Calculated properties

At the HSE06 level, an O vacancy in amorphous In-Ga-Sn-Zn oxide (In:Ga:Sn:Zn = 2:1:1:2) (Fermi level at the conduction band minimum, against ½O2) (remark: a learned potential made the glass; not checked against measurements; some of its traps are shallow in r2SCAN, and may ionise in a larger cell) shows a σ of the defect formation energy E^f over all sampled sites for q = 0 of 0.44 eV.

At the rev-vdW-DF2 level, the reaction Rh(hfac)(CO)2* → Rh(hfac)(CO)* + CO* on Rh(111) precovered with 5.7 NH per nm² (1.57 nm² cell, hfac: hexafluoroacetylacetonate) shows a Rh-C bond length in the transition state (breaking bond) of 2.71 Å, a TS imaginary mode frequency with a frozen slab (absolute value) of 200 cm-1, a transition-state net Bader charge of the adsorbate of -0.73 e and a ZPVE correction to the forward barrier height of -0.03 eV.

According to HSE06 ΔSCF on r²SCAN+rVV10 geometries, a surface O atom (bonded to 2 Al, and to Si of the adsorbate; 0.1 Å above the adsorbate-free surface's top heavy atom) beside reacted SiH2Cl2 (split into ClH2Si (on O) and Cl (on Al)) on bare amorphous Al$_2$O$_3$ substrate (coverage 0.90 per nm²) (remark: its lab check passed, but had no case like this; one small patch, and a learned potential made the glass; other products may be lower) has an O 1s core-level binding energy (CLBE, from the surface's pre-adsorption vacuum level, aligned to one measured peak) of 538.12 eV and an O 1s core-level shift with respect to the substrate line of 1.29 eV.

At the LC-ωPBE-D3(BJ)/SMD//B3LYP-D4 level, Si–N bond cleavage in SiF$_3$-NHBH$_2$ (a cluster model of SiBN) by HF in aqueous solution (3 further explicit waters, etchant at 1 mol/L, associative path) (remark: this method missed its lab check; in ωB97M-V/SMD it lies below a neighboring minimum, so is no barrier from that side) shows a Gibbs free energy of TS3 (Si-N bond cleavage) relative to the separated reactants at 25 °C of 25.9 kJ mol⁻¹.

According to HSE06 on r²SCAN geometries, an In atom (bonded to 6 O at 2.03 to 2.39 Å) in amorphous oxide with a metal composition of In:Ga:Zn = 4:1:1 (defect-free, quenched sample 6) (remark: such values missed their lab check, which had only other elements; a learned potential made the glass) has a ¹¹⁵In nuclear quadrupole coupling constant (C_Q) of -382 MHz.

At the r²SCAN+rVV10 level, the reaction Si-H + H2S → Si-SH + H2 of one molecule with one Si-H bond in hydrogenated amorphous silicon carbide (a-SiC:H, 42 at.% H, Si$_{40}$C$_{44}$H$_{60}$ cell) (at one 1.49 Å bond picked as typical, with the attacked Si bonded to 2 H and 2 C, and the leaving H to 1 Si) (remark: this method missed its lab check on reaction energies; the glass is a bond-switching model) shows a reaction free energy (25 °C, 1 bar of each gas, by-product in the gas phase) of 0.30 eV, a reaction free energy (400 °C, 1 bar of each gas, by-product in the gas phase) of 0.42 eV and a reaction free energy (900 °C, 1 bar of each gas, by-product in the gas phase) of 0.53 eV.

At the r²SCAN+rVV10 level, one F atom on free-standing monolayer 1H-WS$_2$ with two S vacancies, one in each face and as close as they can be (at the transition state for passing through) (remark: bonds of the sheet break open) shows a net spin moment of 1 Bohr magnetons, a largest opposing on-site moment, absolute value inside the PAW augmentation sphere of 0.80 Bohr magnetons and a magnitude of the largest atomic moment in its PAW sphere of 0.86 Bohr magnetons.

According to r²SCAN on r²SCAN+rVV10 geometries, a surface O atom (bonded to Si, and to Mo of the adsorbate; accepting an H bond from N; level with the adsorbate-free surface's top heavy atom) beside intact adsorbed MoF6 on β-Si$_3$N$_4$(0001) (6.0 OH/nm², 6.0 NH/nm²) (coverage 0.67 per nm²) (remark: the surface is metastable, as it has a lower form; a bond of the surface opens) has an initial-state Bader charge of O (no core hole) of -1.34 e and an atoms-in-molecules (AIM) charge on O with the core vacancy present and its charge counted of -0.83 e.

At the HSE06-D3(BJ)//r²SCAN+rVV10 level, the reaction Ga(tfac)* + F* + Htfac(g) → Ga(tfac)2* + HF(g) (tfac = trifluoroacetylacetonate) at a top Ga atom (originally bonded to 5 F) on five-coordinate site of GaF$_3$(01$\bar{1}$2) (2.01 nm² cell) (remark: not checked against measurements; a state may be metastable) shows a reaction energy of ligand uptake of 0.61 eV.

According to harmonic transition-state theory on optB88-vdW//rev-vdW-DF2, BH$_3$* decomposition to BH$_2$* and H* on the (111) face of iridium carrying 1.9 acetylacetonate groups per square nanometer (1.61 nm² cell, acac: acetylacetonate) (remark: the same calculation in rev-vdW-DF2 missed its lab check on clean surfaces' barriers; the saddle is mainly another motion than the bond's breaking; further bonds break past the saddle) has a log10 of the forward rate constant in s⁻¹ at 200 °C of 12.9, a log10 of the forward rate constant in s⁻¹ at 300 °C of 12.9, a log10 of the forward rate constant in s⁻¹ at 400 °C of 13.0 and a common logarithm of the rate constant of the back reaction in s⁻¹ per site, at 300 °C and unit coverages of 12.4.

At the DD-r²SCAN level, a Rh-on-In substitution in indium(III) phosphide (InP) (in its lowest form at each charge) shows a min eig(P$_{ij}$), elastic dipole tensor, q = +1, E$_F$ − E$_{VBM}$ = 0 (positive for expansion) of -9.1 eV, an intermediate principal value of the force dipole tensor (elastic dipole, positive for dilation of the crystal) in the +1 charge state, E$_F$ at the valence band top of -8.5 eV and a P$_{max}$(q = +1, E$_F$ = E$_{VBM}$), largest eigenvalue of the elastic dipole tensor (positive = expansion) of -3.1 eV.

At the HSE06 level, a Mo-on-Si substitution in zircon-type ZrSiO$_4$ (with the pure elements as reservoirs) (remark: a hybrid suits this metal reservoir poorly; not checked against measurements) shows a formation energy E$_f$ of the defect with charge -3 for a Fermi level at the top of the valence band of 22.89 eV and a formation energy E$_f$ of the defect with charge -4 for a Fermi level at the top of the valence band of 29.19 eV.

At the r2SCAN level, P-segregated Cu(111)/3C-SiC($\bar{1}$$\bar{1}$$\bar{1}$) coincidence interface, C-terminated (substituting on the most open Cu site, one solute atom per 0.72 nm², matched at 13:9 surface cells, rotated by 13.9°, SiC strained by -1.4% and -1.4%) (remark: not checked against measurements; an idealized interface, with no sites tried inside the SiC) shows a solute segregation energy, referenced to a substitutional site in bulk Cu (negative values favour segregation) of 0.00 eV.

At the r²SCAN on r²SCAN+rVV10 geometries level, the reaction Sn-O + NH3 → Sn-NH2 + H-O of one molecule with one Sn-O bond in amorphous-phase ZnSnO$_3$ (mean over 3 typical bonds) (remark: the same calculation in r2SCAN+rVV10 missed its lab check on reaction energies; a learned potential made the glass; the search is unsure in glasses with a metal; at some sites the attacked bond doesn't fully break; at some sites the energy may include a settling of the glass; at some sites it includes a lasting rearrangement of the glass) shows a reaction energy ΔE referenced to the isolated molecule and the bare glass, negative if favorable of 1.82 eV.

According to r²SCAN on HSE06 geometries, a complex of F in an interstitial position and a Mn-on-Ga substitution in gallium(III) nitride (GaN) (charge -1, spin 2, about Cs symmetry, nucleus: Ga with 4 N at 1.96 to 2.01 Å and 1 F at 2.04 Å, 3.15 Å from the atom with the most spin, mean of 2 alike) has a ⁶⁹Ga quadrupolar coupling constant C$_Q$ of 6.47 MHz and a spin-up minus spin-down electron count in the atom's Voronoi cell of 0.005 electrons.

At the r2SCAN level, a Zn atom (bonded to 4 O at 1.88 to 2.11 Å) in amorphous oxide with a metal composition of In:Ga:Zn = 3:1:1 (defect-free, quenched sample 8) (remark: such values missed their lab check; a learned potential made the glass) shows a ⁶⁷Zn C_Q of 29.1 MHz and a quadrupolar asymmetry of 0.80.

According to LAK ΔSCF on r²SCAN geometries, an O atom (neighbours Ga at 1.86 Å (which has 4 O), Ga at 1.88 Å (5 O), Ga at 1.95 Å (5 O)) in Ga$_2$O$_3$ with an amorphous structure (defect-free, quenched sample 6) (remark: not checked against measurements; a learned potential made the glass) has an O 1s core-level binding energy shift relative to the O average in the defect-free film of 0.31 eV.

According to LAK on r²SCAN geometries, an In atom (bonded to 4 O; to 5 O without the defect; 2.22 Å from the defect) at an O vacancy holding one H (charge +1; as H on metal; the missing O was bonded to 1 In and 2 Ga; nearest metals Ga at 1.7 Å, In at 2.2 Å, Ga at 2.8 Å, Ga at 3.0 Å and Ga at 3.3 Å) in amorphous indium gallium oxide with an atomic In:Ga ratio of 1:5 (remark: such values missed their lab check, which had only other elements; a learned potential made the glass; includes a lasting rearrangement of the glass) has a ¹¹⁵In nuclear quadrupole coupling constant (C_Q) of 137 MHz.

According to harmonic transition-state theory on RPBE//rev-vdW-DF2, Si$_3$H$_8$* → SiH$_3$SiH$_2$* + SiH$_3$* on Si-terminated NbSi$_2$(10$\bar{1}$2) with 7.8 CH$_3$ nm⁻² preadsorbed (1.53 nm² cell) (remark: the saddle has no imaginary mode on a rigid slab; the surface itself rearranges; the layer rearranges into a higher form than its reference, and a lower one may exist; may include a further rebuilding of the surface; further bonds break past the saddle) has a log10 of the unblocked reaction probability per gas-surface encounter at 300 °C (no blocking by the layer) of -26.3.

According to LAK on r²SCAN geometries, an O atom (bonded to 1 Ga and 3 Zn; 3.32 Å from the defect) at interstitial H (charge -1; as a hydroxyl; nearest metals Zn at 2.3 Å, Zn at 2.4 Å, Zn at 2.6 Å, Ga at 2.6 Å and Zn at 2.6 Å) in amorphous gallium zinc oxide with an atomic Ga:Zn ratio of 1:5 (remark: such values missed their lab check; a learned potential made the glass; metals trap two of the electrons, and in HSE06 such forms are almost never as stable as charge +1; includes a lasting rearrangement of the glass) has a ¹⁷O quadrupolar coupling constant C_Q of -1.16 MHz.

According to RPBE on rescaled r²SCAN geometries, a free-standing 1.1 nm thick (100) film of CuAl2 (I4/mcm) (11 atomic layers, both faces Al-terminated and cut 1.09 Å above the next Al layer, with 3.5 N atoms/nm² adsorbed in an ordered layer on the top face) (remark: not checked against measurements; partly reconstructed from the ideal cut) has an energy of adsorption per nitrogen atom from 1/2 N$_2$, negative when bound, neglecting zero-point vibrations of -0.71 eV.

At the rev-vdW-DF2 level, an ordered monolayer of the thiol C10H5F17S (R-SH → RS* + ½ H2, R = 1H,1H,2H,2H-perfluorodecyl) on uncoated NiAl(110) substrate (remark: not checked against measurements; a small difference, which magnifies errors) shows a grafting energy per additional molecule between grafting densities of 2.47 and 2.89 nm⁻² (negative = favourable) of -1.6 eV and a grafting energy per additional molecule between grafting densities of 2.89 and 3.46 nm⁻² (negative = favourable) of -1.9 eV.

At the r2SCAN level, an ordered substitutional alloy with B occupying 1/8 of the Al sites in aluminum nitride (AlN) (P6$_3$mc) (wurtzite structure, neutral Al7BN8 cell of symmetry P3m1, in shear on (10-10) along [-12-10], other stresses relaxed) (remark: the structure may change to another form before the highest stress) shows a true shear stress at a shear strain of 16.5% of 15.0 GPa, a true shear stress at a shear strain of 20% of 16.2 GPa and a true shear stress at a shear strain of 23.5% of 15.8 GPa.

At the RPBE on r²SCAN geometries level, interstitial V in W2N (I41/amd) (remark: not checked against measurements; the host's order may not be its lowest) shows a solution energy of V relative to bulk V of 5.66 eV.